Crystal; Space group; System; Functional; Result
Ta-Ru compound Ta2Ru; I4/mmm, No. 139; (116) slab; PBEsol; surface energy per unit area 2.88 J/m2
ScAlCO; P63mc; -; HSE06; formation energy -1.85 eV atom⁻¹
yttrium aluminum nitride (YAl7N8); Cm, No. 8; -; r2SCAN; "density 3.59 g/cm3; decomposition energy (negative if stable) 154 meV/atom; cohesive energy 5.75 eV atom⁻¹"
Sc-Mg-Co compound Sc12MgCo5; Immm, No. 71; -; r2SCAN; "density 4.01 g/cm3; decomposition energy (negative if stable) 48 meV/atom; cohesive energy 4.23 eV atom⁻¹; density of states at the Fermi level 0.82 per eV per atom"